Simulation summary

Compound; Symmetry; Functional; Result
TiFeCo4Sn2; P4/mmm; r²SCAN; formation energy -0.20 eV/atom
B3Be4Mg; No. 123; r²SCAN; net magnetic moment 0.00 μB/atom